Computed values

[ωB97X-D3(BJ)] gaseous Hf(C2H5)3F: μ = 1.39 D
[ωB97X-D3(BJ)] gaseous GeCl2(OCH3)2: μ = 0.48 D
[ωB97X-D3(BJ)] gaseous MoO2(NH2)2: μ = 3.90 D
[ωB97X-D3(BJ)] gaseous Hf(CH3CH2O)(CH3O)3: μ = 0.55 D
[ωB97X-D3(BJ)] gaseous MoH(EtCp)2: μ = 0.25 D
[rev-vdW-DF2] gaseous Ag3(C5ClF6N2)3 (C5ClF6N2 has SMILES FC(F)(F)c1n[n-]c(C(F)(F)F)c1Cl), from the crystal with space group Pbca, 8 formula units per primitive cell, an ordered model of a disordered crystal: μ = 0.13 D, mean bond length ⟨d(Ag–N)⟩ = 2.078 angstrom
[ωB97X-D3(BJ)] gaseous Nb(N(CH3)2)4Cl: μ = 4.09 D
[rev-vdW-DF2] gaseous Fe(C16H28P)2 (C16H28P has SMILES CCCc1[p-]c(CCC)c(CCC)c1CCC), from the crystal with space group P21/c, 4 formula units per primitive cell, an ordered model of a disordered crystal: μ = 0.17 D, mean bond length ⟨d(Fe–P)⟩ = 2.293 angstrom, mean bond length ⟨d(Fe–C)⟩ = 2.068 angstrom